formula & space group & functional & remark & m$_e$* [m_0] \\
\hline
tetragonal MgAg$_2$SnS$_4$ & P$\bar{4}$2m & GGA-PBEsol & - & 0.12 \\
Na4BaP2 & R-3m & r²SCAN & - & 0.18 \\
KLiMgSe2 & I-4m2 & GGA-PBEsol & - & 0.23 \\
rhombohedral Be$_2$CdZn$_2$Se$_5$ & R3m & HSE & - & 0.17 \\
K3Mg2F7 & I4/mmm & GGA-PBEsol & - & 0.56 \\
monoclinic ordered Sn$_{0.5}$Si$_{0.5}$PbO$_4$ & C2/m & HSE & - & 0.19 \\
cubic Ga$_2$Ge$_2$O$_7$ & Fd$\bar{3}$m & GGA-PBEsol & - & 0.19 \\
trigonal BaMg$_2$S$_3$ & P$\bar{3}$m1 & mBJ & - & 0.60 \\
trigonal FrCu$_3$S$_2$ & P$\bar{3}$m1 & r²SCAN & - & 0.45 \\
orthorhombic ordered Cs$_{0.5}$Rb$_{0.5}$AuF$_4$ & Imm2 & WC & doubtful & 2.43 \\
HfSi2O6 & Cm & MVS & - & 1.04 \\
In2Ga6Se7S & P3m1 & DFT-LDA & - & 0.11 \\
K3Tl2InO6 & C2/m & TASK & - & 0.46 \\
SiGe3N4O2 & P1 & GGA-PBEsol & - & 0.37 \\
cubic Ca$_6$SnS$_8$ & Fm$\bar{3}$m & r²SCAN & - & 0.37 \\
cubic Li$_2$TiTeO$_6$ & Fm$\bar{3}$m & r²SCAN & - & 0.44 \\